Compound, Symmetry, Case, Method, Remark, Result
"dehydrogenation of CH₃OH* to CH₃O* by adsorbed N,N'-dimethylacetamidinate to form the adsorbed amidine on Co(0001)", -, "HMe-amd: N,N'-dimethylacetamidine, Me-amd: N,N'-dimethylacetamidinate", optB88-vdW//rev-vdW-DF2, the same calculation in rev-vdW-DF2 missed its lab check, energy barrier measured from the isolated adsorbed reactants 0.13 eV
amorphous SiO₂ surface with a coverage of 4.1 OH/nm², -, "etch step (*O)SiF3 + Cl2(g) → *OCl + SiClF3(g) (Cl2 breaking the last Si-O back bond; once the site has reacted with 1 HF), at the Si that starts bonded to F at 1.56, F at 1.57, F at 1.58 and O at 1.59 Å, whose 1.59 Å bond breaks, 1.45 nm² cell", r2SCAN+rVV10, "not checked against measurements; one patch of a glass that a learned potential made; one site of one small amorphous model; the surface is metastable, as it has a lower form", E_ads of the reactant (negative if bound) -0.42 eV; relative energy of the separated products (separated reactants = 0) 1.47 eV; energy of reaction from infinitely separated reactants to surface-bound products prior to desorption 1.04 eV; E_des of the gaseous product 0.43 eV
bare AlN(10-10), -, "C atom (in C2H6N; bonded to 3 H and N; C-N 1.42 Å) of the adsorbed product of the step Ti(NMe2)4 → Ti(NMe2)3* + NMe2*, coverage 1.08 per nm²", HSE06 ΔSCF on r2SCAN+rVV10 geometries, not checked against measurements; the product may have lower forms, "core-level C 1s binding-energy shift relative to C bonded to 3 H and N in gaseous Ti(NMe2)4, a mean over 8 such atoms -0.25 eV"
Ge₄SeS₃, "P1̄, no. 2", "arsenic-on-sulfur substitution (As(S)), an ordered alloy, on the 2i site with 3 Ge neighbours at a mean 2.44 Å", HSE06, a charge may not be stable; not checked against measurements, "no-phonon line energy for electron trapping by the defect in charge state 0 1.41 eV; reorganization energy for electron capture by the q = 0 defect 0.20 eV; mean energy of the phonons coupled to electron capture by a center of charge 0 23 meV; lower-bound estimate of the Huang–Rhys parameter S for electron trapping in charge state 0 8.6; classical barrier height E_b for radiationless electron capture at defect charge 0 1.88 eV; E_em (radiative e⁻ capture, initial charge 0) 1.21 eV"
Sb substitutional at the W site of freestanding single-layer 2H-WSe₂, -, -, HSE06, a charge is only barely stable; such values missed their lab check, (+1/0) CTL above the VBM 0.11 eV; (+1/0) CTL below the CBM 1.96 eV; (+1/0) charge transition level relative to the vacuum level -5.36 eV
baddeleyite-type HfO₂, -, "nitrogen–tantalum defect pair (N(O)–Ta(Hf)), charge -1, spin 1/2, on the O site with 4 Hf at a mean 2.20 Å, about C1 symmetry, nucleus: O with 3 Hf at 2.14 to 2.22 Å and 1 Ta at 2.18 Å, 2.18 Å from the atom with the most spin", PBEsol on HSE06 geometries, -, isotropic hyperfine parameter a for ¹⁷O 1.43 MHz; A_dip(¹⁷O) (A∥ = A_iso + 2A_dip) -4.99 MHz; ¹⁷O NQCC -1.55 MHz; spin density integrated over the atom's Voronoi cell 0.052 electrons
HfZrO₄, "Pc, no. 7", "fluorine–lanthanum defect pair (F(O)–La(Zr)), polar orthorhombic phase, Hf and Zr in alternate (001) planes, charge -1, spin 1/2, on the O site with 1 Hf and 2 Zr at a mean 2.11 Å, about C1 symmetry, nucleus: La with 7 O at 2.21 to 2.91 Å and 1 F at 2.45 Å, part of the defect, 4.02 Å from the atom with the most spin", PBEsol on HSE06 geometries, this charge is never the stable one, spin density integrated over the atom's Voronoi cell 0.002 electrons
amorphous Ga-Zn oxide (Ga:Zn = 5:1), -, "H atom (no metal; nearest O at 2.31 and 2.46 Å) with the most spin in its sphere at an O vacancy with two H 3.8 and 4.0 Å away (charge +1; as unbonded H and H on metal; the missing O was bonded to 3 Ga; the metals nearest to the vacant site are Ga at 1.7 Å, Ga at 2.1 Å, Ga at 2.5 Å, Ga at 3.0 Å and Ga at 3.4 Å)", r²SCAN, a learned potential made the glass; this form is never the stable one in HSE06, one-third of the trace of the ¹H hyperfine tensor 1272 MHz; ¹H HFCC (smallest-magnitude principal component) 1267 MHz; intermediate-magnitude principal value of the ¹H hyperfine tensor 1273 MHz; A_max(¹H) (hyperfine principal value of largest magnitude) 1276 MHz
"(0001) surface of α-Al₂O₃, hydroxylated with 15.3 bridging OH per nm²", -, "reaction O-H* + Mg(EtCp)2 → O-Mg(EtCp)* + EtCpH (first ligand exchange), 1.37 nm² cell", rev-vdW-DF2//r2SCAN+rVV10, r2SCAN+rVV10 missed its lab check on barriers, "forward barrier from the adsorbed state 0.89 eV; E_TS relative to the separated reactants -0.51 eV; activation barrier for the reverse reaction, starting from the adsorbed products 1.40 eV; overall activation energy (maximum energy increase from any state to any later state, including desorption) 0.89 eV"
fivefold site of GaF₃(011̄2), -, "reaction Ga(tfac)2* + F* + Htfac(g) → Ga(tfac)3* + HF(g) (tfac = trifluoroacetylacetonate) at a top Ga atom (originally bonded to 5 F), 2.01 nm² cell", RPBE//r2SCAN+rVV10, not checked against measurements; a state may be metastable, reaction energy of the ligand uptake step 1.62 eV
reaction N2H4* → 2 NH2* on Ru(0001) precovered with 3.1 Me-amd per nm², -, "1.59 nm² cell, Me-amd: N,N'-dimethylacetamidinate", rev-vdW-DF2, not checked against measurements, energy of reaction with all species adsorbed separately -2.04 eV
thermal ALD of MoSi₂ from MoBr₄ followed by SiH₄ and then H₂ on the Si-terminated h-MoSi₂(101̄1) surface, -, "doses: 10 Pa for 2 s then 100 Pa for 10 s then 100 Pa for 10 s, with 5 s purges", a mean-field microkinetic model on r2SCAN+rVV10//rev-vdW-DF2 (worse than guessing on published processes), "this model missed its lab check; growth from the precursor alone may be false; some by-products' volatility is assumed; saturation is unsure, as dense layers rebuild the surface; self-limited growth, off the film's composition", net growth per cycle (GPC) of Mo at 200 °C 0.82 atoms/nm²; net growth per cycle (GPC) of Si at 200 °C 0.43 atoms/nm²
reaction Ru(Cp)* → Ru* + (Cp)* on Al/Ru-terminated RuAl(110), -, -, rev-vdW-DF2, this method puts whole depositions too far uphill, energy of reaction with all species adsorbed separately 0.86 eV
gaseous PtF(acac), -, name: (acetylacetonato)fluoroplatinum, binary-encounter-Bethe (BEB) theory on G0W0 levels//ωB97X-D3(BJ), not checked against measurements, total cross section for ionization by electron impact at 10 eV 0.302 Å²; total cross section for ionization by electron impact at 12 eV 1.30 Å²; total cross section for ionization by electron impact at 15 eV 3.38 Å²; total cross section for ionization by electron impact at 20 eV 8.13 Å²; total cross section for ionization by electron impact at 30 eV 15.3 Å²; total cross section for ionization by electron impact at 50 eV 21.6 Å²
Ru2Al3, I4/mmm, "free-standing 0.65 nm thick (110) film, 3 atomic layers", PBEsol on rescaled r2SCAN geometries, -, N(E_F) 0.577 states/(eV atom)
amorphous In-Ga oxide (In:Ga = 1:1), -, "Ga atom (bonded to 4 O; 3.61 Å from the defect) at an O vacancy with one H 3.4 Å away (charge -1; as H on metal; the missing O was bonded to 3 In and 1 Ga; the metals nearest to the vacant site are In at 1.5 Å, In at 2.0 Å, Ga at 2.2 Å, In at 3.3 Å and Ga at 3.6 Å)", r²SCAN, "such values missed their lab check; a learned potential made the glass; metals trap two of the electrons, and in HSE06 such forms are almost never as stable as charge +1; the sign means little, as η is near 1", ⁷¹Ga quadrupole coupling constant (C_Q) 14.1 MHz; EFG tensor asymmetry 0.92